Calculated properties

compound & system & theory & remark & log10 of the reverse rate constant in s⁻¹ (250 °C) & log10 of the reaction probability per collision (250 °C) \\
\hline
bare tetragonal W2N(001), of the β-Mo2N type & reaction Ru(tmm)(CO)3 → C7H5O3Ru* + H* (by C-H scission, on the surface's metal atoms; Ru(tmm)(CO)3 = tricarbonyl(trimethylenemethane)ruthenium), 1.46 nm² cell, gas at 10 Pa & transition-state theory on rev-vdW-DF2//r2SCAN+rVV10 & this method missed its lab check on sticking probabilities; its electronic state is in doubt; the slab has a lower form & 5.8 & 0.0 \\